First-principles data

PBEsol run on Si [Fd-3m], ordered alloy with Ti on 1 of 16 Si sites, neutral Si15Ti cell of symmetry F-43m finished: average cell edge a reduced to the host unit cell = 5.482 Å
r2SCAN run on AlN [P6₃mc], ordered alloy with Sb on 1 of 8 N sites, WZ structure, P3m1 Al₈N₇Sb cell, charge state q = 0 finished: average cell edge a reduced to the host unit cell = 3.265 Å, c_avg (host-cell basis) = 5.230 Å, solute-induced change in volume ΔV per atom of antimony, referenced to the pure matrix = 27.0 Å³
RPBE run on GaAs [F4̄3m], ordered alloy with Zn on 1 of 8 Ga sites, modeled as electrically neutral Ga₇ZnAs₈ in a F4̄3m cell finished: average cell edge a reduced to the host unit cell = 5.798 Å